Simulation summary

Compound & Symmetry & Case & Method & Remark & Result \\
\hline
WRu3CoSi5 & P4mm & +2.4% biaxial strain in the (001) plane & r²SCAN+rVV10 & - & density of states within about 0.2 eV of the Fermi level 0.453 states/eV per atom; energy relative to the unstrained cell 19.26 meV/atom; mean in-plane stress, positive in tension 10.58 GPa \\
Hf$_2$Si (dihafnium silicide) & I4/mcm, tetragonal & under uniaxial strain of +3% in the [100] direction & OFR2 & - & density of states within about 0.2 eV of the Fermi level 0.394 states/eV per atom; energy relative to the unstrained cell 11.02 meV/atom; uniaxial stress, positive in tension 6.495 GPa \\
VTiZrN$_3$ & P3m1, trigonal & - & WC & - & density of states within about 0.2 eV of the Fermi level 0.524 states/eV per atom \\
Ir$_3$Te$_4$ & R$\bar{3}$m, rhombohedral & -0.8% equibiaxial strain in (11$\bar{2}$0) & r2SCAN & - & density of states within about 0.2 eV of the Fermi level 0.861 states/eV per atom; energy relative to the unstrained cell 0.736 meV/atom; mean in-plane stress, positive in tension -0.706 GPa \\
ordered BaSi$_{0.25}$Ge$_{0.75}$ & Cm, monoclinic & under uniaxial strain of -0.8% in the [010] direction & HSE06 & - & density of states within about 0.2 eV of the Fermi level 0.215 states/eV per atom; energy relative to the unstrained cell 0.387 meV/atom; uniaxial stress, positive in tension -0.487 GPa \\
PtCu$_2$Ti & P4/mmm, tetragonal & - & PBEsol & - & density of states within about 0.2 eV of the Fermi level 1.289 states/eV per atom; mean Fermi velocity 2.371 10⁵ m/s; spin polarisation near the Fermi level 1.18 %; largest spin moment on one atom 0.142 μB \\
SnPdU & P6/mmm, hexagonal & - & PBEsol & doubtful: the average over energy may be far from the value at the Fermi level itself, and can even change the other way & density of states within about 0.2 eV of the Fermi level 1.863 states/eV per atom \\
WCo3 & Pm-3n & spins ferromagnetic & r2SCAN & - & density of states within about 0.2 eV of the Fermi level 0.721 states/eV per atom; spin polarisation near the Fermi level -87.49 %; largest spin moment on one atom 1.165 μB \\